Calculated properties

Compound; Space group; Theory; Result
Ta3Nb2B6; Amm2; DFT-PBE; volume 10.8 Å³ per atom
Li4CoO4; Cmcm; DFT (r2SCAN); calculated minimum direct band gap 1.43 eV